Crystal & Symmetry & Case & Method & Electronic density of states near the Fermi level (within about 0.4 eV) [states/eV per atom] \\
\hline
La5Sn3O & Fmmm & chlorine dopant on an oxygen site (ClO), 1 in 4 & PBEsol & 0.890 \\
Y2CuAl7 & P4mm & - & vdW-DF-cx & 0.376 \\
Ti4GaN2 & Cmcm & - & r2SCAN+SOC & 0.446 \\
Zr4N & Pm-3m & neutral zirconium vacancy (VZr) (12-fold site), 40-atom cell & vdW-DF-C09 & 0.863 \\